CsCu2ClF5 (Cc) by a study of an altermagnet's splitting in HSE06 (with r2SCAN's k-mesh correction) (remark: from a coarse k-mesh) -> mean altermagnetic splitting in HSE06 0.083 eV
NaMnCl3 (R-3) by a test of r2SCAN+U's magnetic order (no splitting calculated) -> mean altermagnetic splitting in HSE06 0.000 eV